Task: estimate the r2SCAN+rVV10 result for a short-circuited capacitor of tetragonal P4mm PbZr0.5Ti0.5O3(001) with VN(001) electrodes (17 cation planes thick, ending in PbO, ordered alloy, rock-salt VN strained to fit the film, abrupt single-domain model, at the interface that the polarization points away from) (remark: not checked against measurements).
Answer: density of atomic contacts across the interface between film-side O and electrode-side V 6.3 per nm², length of the shortest contact between oxygen in the film and vanadium in the electrode 1.71 Å, average contact length d_avg from oxygen in the film to vanadium in the electrode 1.74 Å, density of atomic contacts across the interface between film-side Pb and electrode-side V 6.3 per nm², length of the shortest contact between lead in the film and vanadium in the electrode 3.03 Å and average contact length d_avg from lead in the film to vanadium in the electrode 3.03 Å